DFT results

| Formula | Symmetry | System | Method | Conduction-band effective mass [m0] |
|---|---|---|---|---|
| Cd3Zn2STe4 | Cm | at 3 GPa | DFT-LDA | 0.07 |